Calculated properties

DFT (LDA) run on layered hexagonal (held flat) AlN with Mg on 25% of the cation sites and Hf on 25% of the cation sites, with the dopants filling adjacent basal planes in turn, stress-free, Al24Mg12Hf12N48 cell (remark: not checked against measurements) finished: unit-cell parameter a = 3.509 Å, c = 4.205 Å
r2SCAN+rVV10 run on AlN in the NaCl (B1) structure containing 25% magnesium and 25% tin on the metal sites, σ = 0, single SQS configuration, Al24Mg12Sn12N48 (remark: not checked against measurements) finished: unit-cell parameter a = 4.264 Å
r2SCAN+rVV10 run on wurtzite GaN with Fe on 4.17% of the cation sites, stress-free, one quasi-random Ga46Fe2N48 cell (remark: not checked against measurements) finished: unit-cell parameter a = 3.179 Å, c = 5.176 Å
r2SCAN+rVV10 run on perovskite SrTiO3 with 2 Sr replaced by Na and 2 Ti by Nb in a supercell of 8 formula units, P1, one SQS, σij = 0, pseudocubic frame with a ≤ b ≤ c (remark: not checked against measurements; functionals give different space groups) finished: cell parameter a = 3.903 Å, b-axis lattice constant = 3.905 Å, lattice constant c = 3.912 Å, formula-unit volume = 59.62 Å^3, mean interoctahedral B–X–B bond angle = 167.3 degrees, largest departure of a unit-cell angle from 90° = 0.1 degrees
DFT-r2SCAN run on zinc blende AlN with Be on 4.17% of the cation sites and Si on 4.17% of the cation sites, stress-free, one quasi-random Al44Be2Si2N48 cell (remark: not checked against measurements) finished: unit-cell parameter a = 4.348 Å
DFT-r2SCAN run on AlTi in P4/mmm, No. 123, L10 structure, under a constant hydrostatic tension of 2 GPa finished: a-axis lattice constant = 3.998 Å, lattice constant c = 4.086 Å
DFT-PBEsol run on wurtzite-structure ZnO with 12.5% cation-site occupancy by yttrium and 6.25% charge-compensating metal-site vacancies, σ = 0, single SQS configuration, Zn39Y6O48 (remark: not checked against measurements) finished: unit-cell parameter a = 3.253 Å, c = 5.236 Å
DFT-PBEsol run on sphalerite-type Zn0.67Mg0.33O with Se on 2.08% of the anion positions, σ = 0, single SQS configuration, Zn32Mg16O47Se (remark: not checked against measurements) finished: unit-cell parameter a = 4.574 Å
DFT (LDA) run on (V, N) co-doped rutile TiO2 with 1 V replacing Ti and 1 N replacing O in 16 formula units, lowest-energy configuration found, relaxed to zero stress, space group Cm, parent rutile axes with a ≤ b (remark: not checked against measurements) finished: cell parameter a = 4.554 Å, b-axis lattice constant = 4.554 Å, lattice constant c = 2.916 Å, formula-unit volume = 30.24 Å^3, largest departure of a unit-cell angle from 90° = 0.3 degrees
DFT-PBEsol run on AlN in the NaCl (B1) structure containing 4.17% calcium and 4.17% tin on the metal sites, σ = 0, single SQS configuration, Al44Ca2Sn2N48 (remark: not checked against measurements) finished: unit-cell parameter a = 4.112 Å
DFT (LDA) run on rock salt AlN with Fe on 8.33% of the cation sites, stress-free, one quasi-random Al44Fe4N48 cell (remark: not checked against measurements; an electronic state is unsure) finished: unit-cell parameter a = 4.003 Å
DFT-r2SCAN run on Mg/Mo co-doped zinc-blende GaN (12.5% Mg and 4.17% Mo, as fractions of cation sites), σ = 0, single SQS configuration, Ga40Mg6Mo2N48 (remark: not checked against measurements) finished: unit-cell parameter a = 4.539 Å
DFT-PBEsol run on CoYGe2 in Cmcm, No. 63 finished: a-axis lattice constant = 4.0867 Å, b lattice parameter = 16.3576 Å, lattice constant c = 4.108 Å
r2SCAN+rVV10 run on perovskite SrTiO3 with 1 Sr replaced by Ca and 1 Ti by Zr in a supercell of 8 formula units, P1, one SQS, σij = 0, pseudocubic frame with a ≤ b ≤ c (remark: not checked against measurements) finished: cell parameter a = 3.916 Å, b-axis lattice constant = 3.917 Å, lattice constant c = 3.923 Å, formula-unit volume = 60.18 Å^3
DFT-PBEsol run on layered hexagonal (held flat) ZnO with Li on 16.7% of the cation sites and In on 16.7% of the cation sites, stress-free, one quasi-random Zn32Li8In8O48 cell (remark: not checked against measurements) finished: unit-cell parameter a = 3.471 Å, c = 4.484 Å
DFT-PBEsol run on wurtzite ZnS alloyed with Mg at 4.17% of the cation sites, σ = 0, single SQS configuration, Zn46Mg2S48 (remark: not checked against measurements) finished: unit-cell parameter a = 3.792 Å, c = 6.220 Å